Computed values

NaBiS2 (R-3m), (11-20) face, film thickness 12.0 Å / HSE06 / electron affinity 2.92 eV
TlGaTe2 (I4/mcm), (101) face, film thickness 7.9 Å / HSE06@PBE / electron affinity 3.70 eV
M'-YTaO4, (010) face, film thickness 5.4 Å / vdW-DF2 / electron affinity 3.15 eV
InGaAsSb (R3m), (11-20) face, film thickness 4.3 Å / PBEsol / electron affinity 3.74 eV
Ge2SSe (Pmc21), sheet, 1 layer / HSE06@PBE / electron affinity 3.10 eV
BN (P-6m2), two-dimensional (2D) nanosheet, thickness 1 layer / HSE06 / electron affinity 0.96 eV [measured: BN (cubic, F-43m): electron affinity = -0.3 eV]
YSc2InN4 (I4/mmm), (100) face, film thickness 11.6 Å / r2SCAN / electron affinity 2.52 eV
rutile SnO2, (100) face, film thickness 4.8 Å / r2SCAN / electron affinity 6.17 eV [measured: SnO2 (rutile, P42/mnm): electron affinity = 4.5 eV (approximate, from conduction band minimum versus vacuum)]
ordered MoS1.5Se0.5 (P2_1/m), two-dimensional (2D) nanosheet, thickness 1 layer / rev-vdW-DF2 (remark: doubtful) / electron affinity 4.50 eV
LuYO3 (P3m1), (11-20) face, film thickness 7.2 Å / PBEsol / electron affinity 1.68 eV
SnGe2SeTe2 (P3m1), (11-20) face, film thickness 4.2 Å / PBE / electron affinity 3.94 eV
wurtzite InSb (P6_3mc), (11-20) face, film thickness 7.0 Å / LDA / electron affinity 4.27 eV [measured: InSb (phase not stated): electron affinity = 4.59 eV (77 K)]
ordered Hg0.5Zn0.5S (R3m), (11-20) face, film thickness 4.0 Å / HSE06@PBE / electron affinity 3.75 eV
CdO, thin film exposing the (110) face, about 14 Å thick, with magnesium in place of the outermost cadmium / SCAN / electron affinity 4.66 eV
orthorhombic NaO4Cl, (001) face, film thickness 10.7 Å / PBEsol / electron affinity 2.08 eV
MgTa2O6 (P42/mnm), (001) surface, 18.4 Å film / PBE / electron affinity 4.54 eV